First-principles data

According to HSE, the (110) surface of indium(I) selenide in C2/m (7.8-Å-thick slab) has a work function Φ of 4.56 eV.
At the HSEsol level, the (10-10) surface of ZrNiGe (zirconium nickel germanide) in P6_3mc (10.6-Å-thick slab) shows a work function Φ of 4.83 eV.
At the HSE level, Ge incorporated on the Si sublattice (next to 8 Mo and 2 Si) in D8m pentamolybdenum trisilicide (1 out of 18) (remark: doubtful: it includes the strain energy of another functional's geometry) shows a substitution energy of 0.97 eV.
At the r²SCAN level, Li incorporated on the In sublattice in NaCl-type indium monoselenide (1 out of 16) shows a unit-cell parameter a of 5.825 angstrom, an average distance from the dopant site to its 6 nearest neighbors of 2.854 angstrom and a relative change in volume per atom of -2.017 %.
According to HSE12s, the Pt-Sn compound Pt8Sn in I4/mmm has a calculated bandgap energy of 0.00 eV.
At the r²SCAN level, the (101) surface of Ni-Cu-Al compound NiCu2Al3 in P4/mmm (11.2-Å-thick slab) shows a work function Φ of 4.26 eV.
According to GGA-PBEsol, karelianite (vanadium sesquioxide) has a magnetic moment per atom of 0.43 μ_B/atom.
According to optB88-vdW, the Sc-Ir-In compound Sc5Ir4In in P4/mmm has a calculated bandgap energy of 0.00 eV.